First-principles data

* ScNiSr3O6 (C2/c), (0 1 0)-oriented surface, top layer 2 Sr, then 2 O, from the bulk band edges: r²SCAN+U CBM depth below vacuum 2.2 eV
* GaMnY3S7 (P6_3), (11-20)-oriented surface, top layer Y, then YS2, from the bulk band edges: HSE CBM depth below vacuum 1.9 eV